Simulation summary

| compound | symmetry | functional | net spin moment [Bohr magnetons per atom] |
|---|---|---|---|
| Y3ZrTiSn3 | P-6c2 | r2SCAN | 0.34 |
| AlNbO4 | I41md | r2SCAN | 0.00 |
| InTi4N3 | P63/mmc | r2SCAN | 0.00 |
| Ag1 Ca1 Pd6 | P4/mmm | r2SCAN | 0.00 |